First-principles data

Task: estimate the r²SCAN+rVV10 result for the band of the symmetric C-H stretch of CH3 bonded to two Al (one mode per cell) at the reacting site after the step O-SiMe3* + Al2Me6 → O-Al2Me5* + SiMe4 (earlier: SiMe3(NMe2) binds at O-H and loses NMe2 as HNMe2) on α-cristobalite SiO2(101) with 4.9 single silanols per nm² (1.6 nm² cell) (remark: not checked against measurements; the product may have lower forms).
Answer: infrared intensity (per cell, field normal to the surface) 1.7 km/mol

Q: What does DFT-PBEsol give for the band of the antisymmetric Si-Cl stretch of Cl bonded to Si (2 modes per cell) at the reacting site after the step SiCl4(g) → SiCl3* + Cl* (at two bonded surface atoms (bare Si and bare Si)) on H-terminated Si(110) (apart from the reaction site) (A_cell = 1.3 nm²) (remark: not checked against measurements; the product may have lower forms; rough, from few k-points)?
A: The infrared intensity (per cell, summed over both in-plane directions) is 380 km/mol.

Task: estimate the DFT-PBEsol result for the band of the antisymmetric Hf-O stretch of O bonded to four Hf (one mode per cell) at the reacting site before the step (O)2HfCl2* + H2O → (O)2HfCl(OH)* + HCl (earlier: HfCl4 binds at O-H and loses Cl as HCl, then the grafted group loses Cl as HCl to another O-H) on hydroxyl-terminated monoclinic HfO2(-111) with 2.3 terminal and 2.3 bridged OH per nm² (A_cell = 1.3 nm²) (remark: not checked against measurements; less sure, as it couples to atoms that were held).
Answer: infrared intensity (per cell, field normal to the surface) 1.0 km/mol

Q: What does DFT-PBEsol give for the band of the Si-N stretch of NH2 bonded to Si (mixed with the motion of the slab's own bonds; rock of NH2 bonded to Si; 8 modes per cell) at the reacting site after the step N-H* + MoCl5 → N-MoCl4* + HCl on (0001) face of beta-Si3N4 carrying 6.0 NH2 sites and 6.0 NH sites per nm² (A_cell = 1.5 nm²) (remark: not checked against measurements; other bonds also changed, which the equation doesn't show; the product may have lower forms)?
A: The infrared intensity (per cell, field normal to the surface) is 75 km/mol.

Task: estimate the DFT-PBEsol result for the band of the bend of OH bonded to Ga and In (mixed with the antisymmetric deformation of SiH3 bonded to O; umbrella of SiH3 bonded to O; the higher in wavenumber of 2 such; one mode per cell) at the reacting site after the step O-H* + SiH3(NiPr2) → O-SiH3* + HNiPr2 on a-InGaZnO4 surface at a coverage of 6.9 OH/nm² (A_cell = 1.2 nm²) (remark: not checked against measurements; one small patch, and a learned potential made the glass; the product may have lower forms; rough, from few k-points).
Answer: infrared intensity (per cell, summed over both in-plane directions) 130 km/mol

Task: estimate the rev-vdW-DF2 result for the band of the Ir-H stretch of IrH bonded to 9 Ir (one mode per cell) at the reacting site after the step Pt(MeCp)Me3 → C9H15Pt* + H* (Pt(MeCp)Me3 dissociates at a C-H bond of the ring's methyl) on Ir(111) + 1/4 ML O (fcc hollows, 2×2) (A_cell = 1.0 nm²) (remark: not checked against measurements; the product may have lower forms).
Answer: infrared intensity (per cell, field normal to the surface) 0.7 km/mol

Q: What does r²SCAN+rVV10 give for the band of the symmetric Mo-O stretch of O bonded to C and two Mo (mixed with the symmetric Mo-C stretch of C bonded to three Mo, O and W; one mode per cell) at the reacting site after the step W(CO)6 → W(CO)5* + CO* on clean Mo(110) (A_cell = 1.1 nm²) (remark: not checked against measurements; the product may have lower forms)?
A: The infrared intensity (per cell, field normal to the surface) is 0.1 km/mol.

Task: estimate the DFT-PBEsol result for the band of the symmetric C-H stretch of CH3 bonded to Si (3 modes per cell) at the reacting site before the step O-SiMe3* + AlMe3 → O-AlMe2* + SiMe4 (earlier: SiMe3(NMe2) binds at O-H and loses NMe2 as HNMe2) on hydroxylated (0001) surface of α-Al2O3 at a bridging OH coverage of 15.3 nm⁻² (A_cell = 1.4 nm²) (remark: not checked against measurements).
Answer: infrared intensity (per cell, field normal to the surface) 1.8 km/mol